With GLLB-SC, we obtain for Ba4AsSe2Cl (P2/m, No. 10) a m_h* (harmonic average over directions) of 0.582 m₀. With r2SCAN50+SOC, we obtain for CaSiO3 (Imma, No. 74) a computed E_g (direct) of 9.857 eV. Calculations on Ca3SnSe4 (P4/mmm, No. 123) (under an applied pressure of 2 GPa) with HSE06 yield a relative change in volume ΔV/V_0 of -3.554 %. With mBJ, we obtain for RbScTe2 (R-3m, No. 166) (+1% uniaxial strain parallel to [1-100]) a computed band gap of 1.44 eV. Calculations on BaGa2H2 (P-3m1) with PBEsol+D3(BJ) yield a computed band gap of 0.00 eV. With vdW-DF2, we obtain for Ge3Si2C3 (Fmm2, No. 42) an average volume per atom of 14.8 Å³ per atom. Calculations on CsZnBiF6 (P312, No. 149) with PBEsol yield a C33 of 25.48 GPa, a C44 of 9.17 GPa, a VRH Poisson's ratio of 0.363, a longitudinal sound velocity v_l (polycrystalline) of 2.822 km s⁻¹, a transverse sound velocity v_t of the polycrystalline aggregate of 1.308 km s⁻¹ and a Θ_D (elastic) of 159.6 K. Calculations on ScGa4AlN6 (P3m1) with HSE06 yield a computed band gap of 3.26 eV. With PET-MAD-S 1.6 (machine-learned potential), we obtain for Cs2AuBr (Fm-3m, No. 225) a compression modulus of 14 GPa. With AM05, we obtain for InSnSb2 (Cmmm, No. 65) a DOS within ~0.2 eV of E_F of 0.593 states/eV per atom and an average Fermi velocity of 8.347 10⁵ m/s. Calculations on Zn2InN (R-3m, No. 166) with PBEsol yield a lowest zone-center optical phonon frequency (negative if imaginary) of 31.60 cm^-1, an ab-plane electron-phonon resistivity at 300 K of 27.11 μΩ cm, a phonon-limited resistivity along the c axis at 300 K of 53.22 μΩ cm, an e-ph coupling constant of 0.809 and a mean free path l_e of conduction electrons at 300 K of 5.579 nm. Calculations on TiIr2Ga (Fm-3m, No. 225) (lattice fixed to that of MnIr2Ga) with HSE12 (remark: doubtful) yield a lowest zone-center optical phonon frequency (negative if imaginary) of 32.56 cm^-1.